First-principles data

When PtSiTi (space group Pnma, orthorhombic) is calculated with r²SCAN, the E_f is -1.1 eV per atom.
When MgCd3S4 (space group P-43m) is calculated with BEEF-vdW, the E_f is -0.7 eV per atom.
When CdO7P2Sr (space group P2_1/c, monoclinic) is calculated with r²SCAN, the E_f is -2.6 eV per atom.
We ran r²SCAN on LaAl2 (lanthanum dialuminide) (space group I4_1/amd, tetragonal) and found that its E_f is -0.5 eV per atom. Measurements on LaAl2 (Fd-3m) find a formation enthalpy of -150.62 kJ/mol (298 K).
We ran r²SCAN on Na4O12Si3Sn2 (space group R-3c, rhombohedral) and found that its E_f is -2.4 eV per atom.
We ran GGA-PBE on BaCa4Sb3 (space group P-31m, trigonal) and found that its E_f is -1.0 eV per atom.
We ran r2SCAN+rVV10 on P3RbSi3 (space group Cmc2_1, orthorhombic) and found that its E_f is -0.4 eV per atom.
When GeLaRh (space group Pmmn, orthorhombic) is calculated with r2SCAN+rVV10, the E_f is -1.0 eV per atom.
When InCl (indium(I) chloride) (space group Cmcm, orthorhombic) is calculated with r2SCAN+rVV10, the E_f is -1.0 eV per atom. Experimentally, InCl (P213) has a formation enthalpy of -44.5 kcal/mol (298 K).
When BiCuO6Sr2 (space group C2/m, monoclinic) is calculated with r²SCAN, the E_f is -1.8 eV per atom.
When cubic perovskite O3PaRb is calculated with r²SCAN, the E_f is -3.4 eV per atom.
When NiS2 (nickel disulfide) (space group Pnnm, orthorhombic) is calculated with r²SCAN, the E_f is -0.4 eV per atom. When NiS2 (Pa-3) is measured, the formation enthalpy is -34 kcal/mol (298 K).
When SrTiO3 (strontium titanium oxide) (space group R-3c, rhombohedral) is calculated with r²SCAN, the E_f is -3.5 eV per atom. Experimentally, SrTiO3 (cubic, Pm-3m) has a formation enthalpy of -1670.7 kJ/mol (298 K).
When Cs3Pb2F11 (space group I4/mmm) is calculated with r²SCAN, the E_f is -2.5 eV per atom.
We ran r²SCAN on Al5PtTi (space group P4/mmm, tetragonal) and found that its E_f is -0.6 eV per atom.
We ran r²SCAN on Al3Be2Co (space group C2/m, monoclinic) and found that its E_f is -0.2 eV per atom.
We ran r²SCAN on F7TaZn (space group Imma, orthorhombic) and found that its E_f is -3.2 eV per atom.
When Mg3V5B12 (space group P-6m2) is calculated with r²SCAN, the E_f is -0.6 eV per atom.
When Ag3Ba4F11 (space group R3m, rhombohedral) is calculated with r2SCAN+rVV10, the E_f is -3.1 eV per atom.
When NaO2Ta (space group P6_3/mmc, hexagonal) is calculated with r2SCAN+rVV10, the E_f is -2.5 eV per atom.
When Cs2Mg2Mo3O12 (space group P213) is calculated with r2SCAN+rVV10, the E_f is -2.5 eV per atom.
When ThCr2Si2-type Co2Si2Sm is calculated with r²SCAN, the E_f is -0.7 eV per atom.
When B2SSe (space group R3m, rhombohedral) is calculated with rev-vdW-DF2, the E_f is -0.3 eV per atom.
We ran r²SCAN on hexagonal Mg2Ni and found that its E_f is -0.1 eV per atom. When it is measured, the formation enthalpy is -51.9 kJ/mol, or -0.179 eV/atom.